compound	case	functional	remark	transition-state energy referenced to the vapour-phase reactant [eV]
reaction chd* → cyclo[CH2CHCHCHCHCH]* + H* on Ru(0001) precovered with 1.9 (EtCp) per nm²	1.59 nm² cell, chd: 1,3-cyclohexadiene	RPBE//rev-vdW-DF2	any barrier to entering the layer is left out	0.43